Task: estimate the HSE06 on r²SCAN geometries result for the ISF lying in the (111) plane of cubic aluminum monophosphide (F4̄3m) (repeated every 44 Å) (remark: a shift away from the gap comes only from the repetition).
Answer: computed narrowing of the energy gap Eg -0.012 eV, valence band maximum relative to that of the perfect crystal 0.028 eV and conduction band offset relative to the perfect crystal (positive upward) 0.040 eV

Q: What does HSE06 at r²SCAN's lattice give for Zn on Ga's site next to interstitial H in wurtzite GaN (P63mc) (charge 0, C3v symmetry, local vibrational mode: the highest of 3, mainly a stretch of N-H)?
A: The ω_harm is 3621 cm⁻¹.

Task: estimate the RPBE//r²SCAN+rVV10 result for the removal of one surface atom as NiF2(g) on clean NiAl(110) surface after uptake of 17.3 F atoms/nm² (0.92 nm² cell) (remark: not checked against measurements; a rebuilt layer, which a real surface needn't reach; an upper bound).
Answer: removal energy at the easiest site found, with any ligands taken from the surface 4.74 eV

Q: What does r²SCAN+rVV10 give for the reaction Si-CH3 + HF → Si-F + CH4 of one molecule with one Si-CH3 bond in amorphous SiC:H with a hydrogen content of 42 at.% (simulation cell Si₄₀C₄₄H₆₀) (at one 1.86 Å bond picked as typical, with the attacked Si bonded to 4 C, and the leaving C to 3 H and 1 Si at angles of 107°, 113° and 114° to the bond, at the transition state) (remark: the glass is a bond-switching model; other bonds change too)?
A: The imaginary frequency (rest of the glass fixed) is 129 cm⁻¹, the interatomic distance from the attacked Si center to the leaving-group C is 2.39 Å, the distance from the molecule-derived F to the attacked Si site is 2.78 Å, the interatomic distance between the reacting molecule's F and the migrating H is 1.72 Å and the C(leaving)–H(transferred) distance is 1.13 Å.

Task: estimate the BEEF-vdW on rev-vdW-DF2 geometries result for an ordered monolayer of the alcohol C8H18O (R-OH → RO* + ½ H2, R = octyl) on bare Ru(0001) (remark: not checked against measurements; a small difference, which magnifies errors).
Answer: differential reaction energy per molecule from 3.97 to 4.54 molecules/nm² (negative = favorable) -0.6 eV and differential reaction energy per molecule from 4.54 to 5.29 molecules/nm² (negative = favorable) -0.4 eV

Task: estimate the PBE0-D3(BJ)/SMD//B3LYP-D4 with no outer waters result for the aqueous conversion of [Zr(NO3)(OH)3(H2O)2] (distorted octahedral, singlet, ligand bound by 1 O) to [Zr(NO3)(OH)3(H2O)] (octahedral, singlet, ligand bound by 2 O) (balanced by liquid water; ligand, in any protonation state: nitrate) (remark: not checked against measurements).
Answer: standard-state Gibbs free energy change (25 °C) 0.1 kJ mol⁻¹

Q: What does LC-ωPBE-D3(BJ)/SMD//B3LYP-D4 give for Si-H bond breaking in SiH₃-H (etch species: HF₂⁻, solvent: water) (3 further explicit waters, etchant at 1 mol/L, associative path) (remark: this method missed its lab check; the change with temperature is unreliable)?
A: The log10 of the Eyring rate constant per bond (s⁻¹) at 80 °C and 1 M etchant is 1.1.

Task: estimate the r2SCAN result for one hydrogen atom introduced into the amorphous Ta₅₀N₃₂O₁₈ structure (mean over cells, without zero-point energy) (remark: not checked against measurements; for H in metallic glasses such barriers are mostly above the measured ones; a learned potential made the glass).
Answer: overall activation barrier per atom for permeation from H₂ in the gas phase 0.61 eV and Ea,diff 1.25 eV

Q: What does ωB97X-D3(BJ) give for gaseous OsO3F (name: fluorotrioxoosmium)?
A: The zero-point energy is 0.313 eV, the lowest harmonic vibrational frequency is 160 cm⁻¹ and the ω_max (harmonic) is 1080 cm⁻¹.

Q: What does HSE06 give for an O atom (bonded to 1 H at 0.96 Å and 1 Si at 1.61 Å with an angle of 121°; 5.3 Å into the amorphous SiO2 from the interface) in a stack of SiO2 on Si(001) under 1.5% biaxial tension (remark: one small model of the interface)?
A: The ground-state O partial charge from intrinsic atomic orbitals is -0.86 e.

Task: estimate the PBEsol result for an Al self-adatom on Al(111) (remark: the same calculation in r2SCAN+rVV10 missed its lab check on metal adatoms).
Answer: energy of adsorption from the free atom (negative for stable adsorption) -2.974 eV

Q: What does PBEsol give for monoclinic ZrO₂, space group P21/c, with Si substituted on 6.25% of the cation sublattice (clamped to the polar phase's (111) plane at +1% biaxial strain, in its own lowest orientation, one quasi-random Zr30Si2O64 cell) (remark: not checked against measurements; the monoclinic phase is strongly distorted)?
A: The shortest pseudocubic lattice parameter is 5.060 Å, the intermediate pseudocubic lattice parameter is 5.222 Å and the maximum pseudocubic lattice parameter is 5.437 Å.

Q: What does rev-vdW-DF2//r²SCAN+rVV10 give for MoO2Cl2 adsorbed on a full inhibitor layer of (dimethylamino)trimethylsilane (bound by SiMe3(NMe2) → SiC3H9* + C2H6N*; 0.8 per nm²) on bare a-HfO₂ (1.19 nm² cell) (remark: not checked against measurements; includes a rearrangement of the surface; one patch of a glass that a learned potential made)?
A: The molecular adsorption energy (negative if bound) is -1.27 eV.

Task: estimate the rev-vdW-DF2 result for a vacancy of Se beside a vacancy of Se across the layer in free-standing monolayer GeSe (puckered) (remark: the same atoms are lower as another defect; not checked against measurements).
Answer: Eb for neutral pair from neutral constituents (isolated defects minus complex) 0.78 eV

Task: estimate the B3LYP-D4/C-PCM with 12 explicit outer waters result for aqueous [VO2(C2H4NO2)(H2O)] (trigonal bipyramidal, singlet, ligand bound by 1 amine N and 1 carboxyl O; ligand, in any protonation state: glycinate).
Answer: mean vanadium–carboxyl oxygen bond length 2.007 Å, mean length of the V–N bonds to the ligand's amine donors 2.113 Å, average V–O(oxo) bond length 1.617 Å, average V–OH₂ bond length 1.988 Å, no. of H-bonds donated to outer H₂O 3 and hydrogen-bond number NHB (donor: outer waters, acceptor: solute) 5

Task: estimate the r²SCAN+rVV10 result for the reaction Hf(NEtMe)4 → C12H31HfN4* + H* (by C-H scission; Hf(NEtMe)4 = tetrakis(ethylmethylamido)hafnium) at a full inhibitor layer of butanal (bound by butanal → C4H7O* + ½ H2; 4.0 per nm²), less one molecule per cell, on clean W(110) (1.48 nm² cell) (remark: not checked against measurements; a product has no bond to the surface, and might desorb).
Answer: ΔE, separated reactants → adsorbed products -0.79 eV

Task: estimate the PBEsol result for epitaxial Pd strained to the in-plane lattice of Mo(100) (remark: the same calculation in r2SCAN+rVV10 missed its lab check on wetting).
Answer: wetting energy per atom for monolayer 1 (relative to unstrained bulk metal, negative if wetting is favorable) -0.81 eV, ΔE per atom for adding monolayer 2 from unstrained bulk metal -0.14 eV, ΔE per atom for adding monolayer 3 from unstrained bulk metal 0.21 eV, formation energy of the first monolayer per unit area, from the bulk metal and the bare substrate -1.32 J/m2, adsorption energy per atom of the first monolayer, free-atom reference (positive = exothermic) 5.25 eV and burial energy per atom of the first monolayer, below the substrate's top layer 1.82 eV

Q: What does transition-state theory on r²SCAN+rVV10 give for (dimethylamino)dimethyl(3,3,3-trifluoropropyl)silane adsorbed on clean Cu(111) (0.88 nm² cell, gas at 10 Pa) (remark: crowded by its periodic images)?
A: The log10 of the equilibrium site occupancy (fraction of sites) by the intact molecule at 250 °C, neglecting reactions is -4.8.

Q: What does scalar-relativistic r²SCAN give for a two-atom system of uncharged Si and Ru in free space (lowest electronic state found, spin-unrestricted)?
A: The net number of unpaired electrons at 0.5 Å is 2, the net number of unpaired electrons at 0.6 Å is 2, the net number of unpaired electrons at 0.7 Å is 2, the net number of unpaired electrons at 0.8 Å is 2, the net number of unpaired electrons at 0.9 Å is 2 and the net number of unpaired electrons at 1 Å is 0.00.

Q: What does PBEsol on r²SCAN+rVV10 geometries give for the W/o-Hf₀.₅Zr₀.₅O₂/W stack in short circuit ((001)-oriented Pca2_1 film, (110)-oriented metal) (8 cation planes thick, ordered alloy, bcc W strained to fit the film, abrupt single-domain model, polarization counted from cubic fluorite, with 1/2 H added for each outermost cation at its top interface, at the top electrode) (remark: the same calculation in r2SCAN+rVV10 missed its lab check; includes any change in the interface's bonding)?
A: The Φn(P away from electrode) − Φn(P toward electrode) is 0.07 eV.

Q: What does transition-state theory on rev-vdW-DF2//r²SCAN+rVV10 give for the reaction SiH4(g) → SiH3* + H* (dissociative adsorption) at the two atoms of one dimer (bare As and bare As) on bare GaAs(001)-β2(2×4) (the dimer is a top one, 2.55 nm² cell) (remark: r2SCAN+rVV10 missed its lab check on barriers; a lower path may exist)?
A: The lg(r/s⁻¹) per free surface site, gas → TS, 1 Torr, 400 °C is -8.9, the lg(r/s⁻¹) per free surface site, gas → TS, 1 Torr, 550 °C is -6.6, the lg(r/s⁻¹) per free surface site, gas → TS, 1 Torr, 700 °C is -5.0, the log10 of the rate constant in s⁻¹ from the adsorbed state at 400 °C is -1.6 and the log10 of the rate constant in s⁻¹ from the adsorbed state at 550 °C is 0.9.

Task: estimate the r²SCAN on r²SCAN+rVV10 geometries result for a surface Si atom (bonded to H and 3 N; 0.2 Å below the adsorbate-free surface's top heavy atom) beside reacted EtSH (split into C2H5S (on N and Si) and H (on Si)) on pristine (0001) facet of β-phase Si₃N₄ (coverage 0.67 per nm²) (remark: the surface is metastable, as it has a lower form; other products may be lower).
Answer: net Bader charge of the silicon atom in the ground state 2.95 e and net Bader charge of the core-ionized silicon atom, core-hole charge included 2.65 e

Task: estimate the PBEsol result for the band of the O-H stretch of hydrogen-bonded OH bonded to two Al (one mode per cell) at the reacting site before the step O-H* + O-HfCl3* → (O)2HfCl2* + HCl (earlier: HfCl4 binds at O-H and loses Cl as HCl) on hydroxylated alpha-Al₂O₃ (0001) carrying 15.3 × 10¹⁴ bridging OH/cm² (1.4 nm² cell) (remark: not checked against measurements).
Answer: integrated IR absorption intensity per cell, polarised along the surface normal 8.0 km/mol

Q: What does r²SCAN+rVV10//rev-vdW-DF2 give for the reaction Ir(MeCp)* + O* → Ir(cyclo[C(CH2)CHCHCHCH])* + OH* on Ir(111) (remark: this method puts whole depositions too far uphill)?
A: The energy change of the surface reaction, each species adsorbed on its own is 0.30 eV.

Task: estimate the PBEsol + Boltzmann transport with a constant mean free path result for rhombohedral Bi₃Se₄ (R3̄m) (r2SCAN structure) (remark: the same calculation in r2SCAN missed its lab check; without dispersion, so weakly bound layers or chains may lie too far apart; so anisotropic that a polycrystal's value can lie far from the mean).
Answer: 1/(e·abs(mean RH)) at 295 K 1.26 ×10²² cm⁻³ and Hall mobility per nm of mean free path at 295 K 1.50 cm² V⁻¹ s⁻¹

Q: What does PBE0-D3(BJ) give for the gas-phase reaction Al(OMe)3 + H2S → Al(OMe)2(SH) + MeOH?
A: The magnitude of the imaginary frequency at the transition state is 660 cm⁻¹, the TS S-H bond distance (cleaving bond) is 1.512 Å, the TS Al-O bond distance (cleaving bond) is 1.781 Å, the O-H distance of the forming bond at the TS is 1.407 Å and the Al-S distance of the forming bond at the TS is 2.445 Å.

Task: estimate the harmonic transition-state theory on RPBE//rev-vdW-DF2 result for the reaction Ti(CH3CH(CH3)O)4* → Ti(CH3CH(CH3)O)3(CH3C(CH3)O)* + H* on Si-terminated C54-TiSi2(111) (remark: DFT didn't follow the whole path).
Answer: log10 of the reverse rate constant in s⁻¹ at 300 °C, per site at unit coverages 8.1 and log10 of the reaction probability per incident gas molecule at 300 °C -25.0

Q: What does PBEsol give for the band of the Hf-Cl stretch of Cl bonded to Hf (2 modes per cell) at the reacting site after the step O-H* + HfCl4 → O-HfCl3* + HCl on (OH + H)/Si(100)-(2×1) with one pair on every dimer and all pairs oriented alike along the row (1.2 nm² cell) (remark: not checked against measurements; the product may have lower forms)?
A: The integrated IR absorption intensity per cell, polarised along the surface normal is 1.1 km/mol.

Task: estimate the HSE06 result for Zr_W–H_ad complex in free-standing monolayer 2H-WSe₂ (remark: the same atoms are lower as another defect; such sites, shapes and spins missed their lab check).
Answer: Bader net charge on zirconium in charge state -1 1.73 e, d_min(H–Se) in charge state -1 1.61 Å and Bader net charge on hydrogen in charge state -1 -0.07 e

Q: What does transition-state theory on PBE0-D3(BJ) with Lindemann falloff give for the gas-phase reaction AlH(CH3)Br → Al(CH3) + HBr (remark: the same calculation in ωB97M-V missed its lab check on main-group rates; the saddle lies below the separated products)?
A: The log10(k/s⁻¹) at 300 °C and 100 Pa N₂ is -10.7.

Task: estimate the r²SCAN-D4//ωB97X-D3(BJ) result for the gas-phase dissociative ionization e⁻ + CoCl2(SMe2) → CoCl(SMe2)⁺ + Cl + 2 e⁻ (remark: not checked against measurements).
Answer: 0 K thermochemical limit for the reaction 10.96 eV

Task: estimate the HSE06 (partly with r²SCAN force constants) + T-matrix and Boltzmann transport result for substitutional Ni on the B site in cubic boron monoarsenide (charge -1, 2 unpaired electrons, no free-carrier scattering) (remark: the same calculation in r2SCAN missed its lab check on dopants that give free carriers; leaves out scattering by the defect's spin or reorientation; from a small supercell, whose images affect the defect strongly; rough, as an atom is too loosely held to be harmonic).
Answer: threshold defect concentration (10% decrease in lattice thermal conductivity κ_lat, 300 K) 3.3e+17 cm^-3 and threshold defect concentration (50% decrease in lattice thermal conductivity κ_lat, 300 K) 3.5e+18 cm^-3